Computed values

[rVV10] Ag2In2SnSb [P-4m2]: formation energy = 0.03 eV per atom
[LDA] CoYSi [P4/nmm, no. 129] (remark: doubtful: it includes the strain energy of another functional's geometry): formation energy = -0.85 eV per atom
[r2SCAN+rVV10] Al5Ru [I4/mcm, no. 140]: formation energy = -0.33 eV per atom
[GGA-PBEsol] MgP4 (magnesium tetraphosphide) [P21/c, no. 14]: formation energy = -0.33 eV per atom
[r²SCAN] PbZnCs2Cl6 [Fm-3m, no. 225]: formation energy = -1.76 eV per atom
[SG4] Al10TiW [P312, no. 149]: formation energy = -0.17 eV per atom
[r²SCAN] RhNaRb2I4Br2 [C2/m, no. 12]: formation energy = -1.33 eV per atom
[LDA] ZnLa3N3 [P4/mmm, no. 123] (remark: doubtful: it includes the strain energy of another functional's geometry): formation energy = -1.29 eV per atom